Task: estimate the PBEsol result for monoclinic RbSO2F (space group P21/m, no. 11) (under biaxial strain of +2% in the (001) plane, other dimensions fixed).
Answer: strain energy 1.186 meV per atom and mean biaxial stress (tension positive) 0.828 GPa

Q: What does MEAM (force field) give for tetragonal intermetallic Fe2Co3Ni2 (space group I4mm, no. 107) (+1.2% [110] uniaxial strain)?
A: The strain energy is 0.672 meV per atom and the uniaxial tensile stress (negative in compression) is 1.615 GPa.

Q: What does SevenNet-l3i5 (machine-learned potential) give for VFe2Al (space group Fm-3m) (-2% biaxial strain in the (110) plane)?
A: The strain energy is 8.141 meV per atom and the mean biaxial stress (tension positive) is -5.926 GPa.

Task: estimate the PET-OMAD-S (machine-learned potential) result for trigonal Zn3S2Te (space group P3m1, no. 156) ((0001) plane strained biaxially by -2%).
Answer: strain energy 7.475 meV per atom and mean biaxial stress (tension positive) -2.804 GPa

Q: What does PET-OMAD-S (machine-learned potential) give for rhombohedral GeTi3O8 (space group R3m, no. 160) ((0001) plane strained biaxially by +2.4%)?
A: The strain energy is 9.771 meV per atom and the mean biaxial stress (tension positive) is 2.854 GPa.

Q: What does MACE-MPA-0 (machine-learned potential) give for orthorhombic VTi3Si4 (vanadium titanium silicide) (space group Pmmm, no. 47) ((001) plane strained biaxially by -0.5%)?
A: The strain energy is 0.376 meV per atom and the mean biaxial stress (tension positive) is -0.846 GPa.

Q: What does r2SCAN give for cubic RbKCa2F6 (rubidium potassium calcium fluoride) (space group Fm-3m, no. 225) (+3% [001] uniaxial strain)?
A: The strain energy is 4.693 meV per atom and the uniaxial tensile stress (negative in compression) is 3.073 GPa.

Task: estimate the rev-vdW-DF2 result for monoclinic Ge8SSe7 (space group Pm, no. 6) ((001) plane strained biaxially by +1.2%).
Answer: strain energy 1.744 meV per atom and mean biaxial stress (tension positive) 1.068 GPa

Q: What does PET-MAD-S 1.6 (machine-learned potential) give for trigonal PbSi7C8 (space group P3m1, no. 156) (+1.5% [0001] uniaxial strain)?
A: The strain energy is 3.165 meV per atom and the uniaxial tensile stress (negative in compression) is 5.972 GPa.

Task: estimate the GFN1-xTB (tight binding) result for Ir7Ni (space group C2/m) (-1.2% biaxial strain in the (100) plane).
Answer: strain energy 4.026 meV per atom and mean biaxial stress (tension positive) -4.392 GPa

Task: estimate the PBE+D3(BJ) result for wurtzite InSb (under +0.75% shear between [0001] and [11-20]).
Answer: strain energy 0.093 meV per atom and τ 0.112 GPa

Task: estimate the MACE-MPA-0 (machine-learned potential) result for rhombohedral YAlO3 (yttrium aluminum oxide) (space group R-3c, no. 167) ((0001) plane strained biaxially by -0.5%).
Answer: strain energy 0.772 meV per atom and mean biaxial stress (tension positive) -2.386 GPa